Simulation summary

r2SCAN gives the (100) surface of Ta7Nb (space group I4/mmm) (7.0 Å film) a mean distance to the nearest neighbour of 2.793 Å, a distance between the film's outermost nuclei of 4.627 Å and a shortest distance between two atoms of 2.776 Å.

r2SCAN gives the (11-20) surface of HgSbAs (space group P3m1) (15.8 Å film) a mean distance to the nearest neighbour of 2.786 Å, a distance between the film's outermost nuclei of 14.44 Å and a shortest distance between two atoms of 2.592 Å.

r2SCAN gives a (110) slab of Sc3Rh2Ag (space group P4/mmm) (film thickness 6.8 Å) a mean distance to the nearest neighbour of 2.721 Å, a distance between the film's outermost nuclei of 4.629 Å and a shortest distance between two atoms of 2.582 Å.

r2SCAN gives a (11-20) slab of YAuSi (space group P63mc) (film thickness 4.3 Å) a mean distance to the nearest neighbour of 2.655 Å, a distance between the film's outermost nuclei of 2.302 Å and a shortest distance between two atoms of 2.525 Å.

PBEsol predicts that a (001) slab of Pd5Se4 (space group P21/c) (film thickness 10.8 Å) has a mean distance to the nearest neighbour of 2.417 Å, a distance between the film's outermost nuclei of 8.812 Å and a shortest distance between two atoms of 2.394 Å.

HSE06 predicts that the (100) surface of KMoPO5Cl (space group P4/nmm) (6.4 Å film) has a mean distance to the nearest neighbour of 1.778 Å, a distance between the film's outermost nuclei of 6.508 Å and a shortest distance between two atoms of 1.515 Å.

HSE06 predicts that the (001) surface of LaCrF6 (space group Fm-3m) (12.6 Å film) has a mean distance to the nearest neighbour of 1.950 Å, a distance between the film's outermost nuclei of 12.17 Å and a shortest distance between two atoms of 1.788 Å.

r2SCAN gives a (001) slab of ScIrGa2 (space group P21/m) (film thickness 4.8 Å) a mean distance to the nearest neighbour of 2.536 Å, a distance between the film's outermost nuclei of 2.657 Å and a shortest distance between two atoms of 2.522 Å.